According to DD-PBE0 on HSE06 geometries, a Re$_\text{Ga}$ center in monoclinic Ga$_2$O$_3$ (charge +3, spin 1/2, on the Ga site with 6 O at a mean 2.00 Å, about Cs symmetry, nucleus: Ga with 4 O at 1.81 to 1.92 Å, 3.42 Å from the atom with the most spin, mean of 2 alike) has a ⁶⁹Ga quadrupole coupling constant of 37.3 MHz and a net spin within the atom's Voronoi cell of 0.007 electrons. According to DD-PBE0 on HSE06 geometries, Zn$_\text{Ga}$-Mn$_\text{Ga}$ in GaN (charge 0, spin 3/2, about Cs symmetry, nucleus: Ga with 4 N at 1.94 to 1.98 Å, 3.18 Å from the atom with the most spin, mean of 2 alike) has a ⁶⁹Ga quadrupole coupling constant of 8.10 MHz and a net spin within the atom's Voronoi cell of 0.006 electrons.